Calculated properties

As dangling bond (backed by one Al, one Ga and one In) with added Cl near the interface of Al2O3 on As-terminated In0.5Ga0.5As(001), depth 0.8 Å in In0.5Ga0.5As from interface 2, between its lower As-terminated (001) face and Al2O3 by TASK (remark: one site in one model; shallow levels aren't counted; a lower structure may be missing; the passivant doesn't stay bonded at the defect; includes a wider rearrangement of the stack; the defect moves or rebonds away from this site) => stable charge state q for EF anywhere in the In0.5Ga0.5As band gap -2 e